Calculated properties

Task: estimate the r²SCAN ΔSCF on r²SCAN+rVV10 geometries result for an O atom (in C5H8O2; bonded to C, and to Si of the surface; accepting an H bond from O) of reacted acetylacetone (enol) (turned into C6H11O2 (with CH3 from the slab, on Si)) on (101) face of alpha-cristobalite SiO2 with 2.4 O-bound trimethylsilyl groups and 2.4 OH groups per square nanometre (surface coverage 0.61 nm⁻²) (remark: not checked against measurements; one of several forms of this termination; other products may be lower).
Answer: O 1s core-electron binding energy (CEBE) shift referenced to O attached to C in an isolated Hacac molecule -0.61 eV, initial-state part of the O 1s shift (relative to O bonded to C in gaseous Hacac) 0.08 eV and final-state (screening) part of the O 1s shift (relative to O bonded to C in gaseous Hacac) -0.69 eV

Task: estimate the LAK on r²SCAN geometries result for an O atom (neighbours Ga at 1.84 Å (which has 4 O), Zn at 1.92 Å (3 O), Zn at 1.94 Å (5 O); 2.42 Å from the defect) at interstitial H (charge 0; as H on metal; nearest metals Zn at 1.7 Å, Zn at 2.0 Å, Ga at 2.7 Å, Zn at 2.9 Å and In at 3.2 Å) in InGaZnO4 (amorphous) (remark: a learned potential made the glass; this form is never the stable one in HSE06).
Answer: A_iso(¹⁷O) -38.4 MHz, smallest-magnitude principal value of the ¹⁷O hyperfine tensor -13.4 MHz, ¹⁷O hyperfine tensor eigenvalue of second-largest magnitude -13.6 MHz and ¹⁷O hyperfine tensor eigenvalue of greatest magnitude -88.2 MHz

Q: What does HSE06 give for Sn on Hf's site next to a vacancy of O in monoclinic HfO2 (space group P21/c) (on the O site with 3 Hf neighbours at a mean 2.08 Å, net spin 1 μB at charge +1 and 0 μB at charge 0) (remark: one charge is never the lowest (negative U); the host also self-traps holes; such energies were too low in their lab check)?
A: The vertical emission energy for radiative hole capture at charge state 0 is 1.38 eV and the vertical absorption energy for exciting a valence band electron to the defect at charge +1 is 4.11 eV.

Task: estimate the rev-vdW-DF2 result for Mo(CH2CHCHCH2)2 adsorbed on Mo(110).
Answer: minimum Mo-Mo bond length between adsorbate and surface 2.41 Å, shortest C-Mo distance (adsorbate C, surface Mo) 2.16 Å, shortest H-Mo distance (adsorbate H, surface Mo) 2.11 Å, r_max(Mo–C), adsorbate-internal bonds 2.49 Å, longest C-C bond length in the adsorbate 1.49 Å and r(C–H) within the adsorbate 1.14 Å